According to DFT (LDA), BiSbSeTe2 [C2/m] has an E_f of -0.22 eV per atom.

At the DFT-PBE level, Co8Sn4Tb3 [P6_3mc] shows an E_f of -0.30 eV per atom.